{"compound": "CuSc₂Mg₂", "space_group": "I4/mmm, tetragonal", "method": "r²SCAN", "average DOS within approximately ±0.2 eV of the Fermi level [states/eV per atom]": 0.610, "VRH shear modulus G [GPa]": 34.36, "E_Hill [GPa]": 86.13, "elastic stiffness constant C11 [GPa]": 106.9, "elastic stiffness constant C12 [GPa]": 32.57, "elastic stiffness constant C13 [GPa]": 48.01}
{"compound": "YMg₄La₃", "space_group": "P4/mmm, tetragonal", "method": "WC", "compression modulus [GPa]": 40}
{"compound": "GaAlPd₂Mg₆", "space_group": "Pmm2, orthorhombic", "system": "under uniaxial strain of +0.5% in the [010] direction", "method": "r²SCAN", "volume [Å^3/atom]": 19.1}
{"compound": "Ga₂NiIr₂CrTi₂", "space_group": "P4̄m2, tetragonal", "method": "GGA-PBEsol", "compression modulus [GPa]": 214}
{"compound": "FeCu₅", "space_group": "Cmmm, orthorhombic", "method": "PET-OMat-S (machine-learned potential)", "volume [Å^3/atom]": 11.9}
{"compound": "V6GeGa", "space_group": "Pm-3", "system": "at 6 GPa", "method": "GGA-PBEsol", "volume [Å^3/atom]": 12.8}
{"compound": "AlZnSbS", "space_group": "R3m, rhombohedral", "method": "PET-OMat-S (machine-learned potential)", "VRH shear modulus G [GPa]": 26.41, "E_Hill [GPa]": 67.32, "elastic stiffness constant C11 [GPa]": 84.02, "elastic stiffness constant C12 [GPa]": 31.71, "elastic stiffness constant C13 [GPa]": 26.46, "elastic stiffness constant C33 [GPa]": 112.2}
{"compound": "Ba₄N₂HCl", "space_group": "R3̄m, rhombohedral", "method": "PET-OMAD-S (machine-learned potential)", "lowest zone-centre optic mode frequency (negative when imaginary) [cm⁻¹]": 25.61}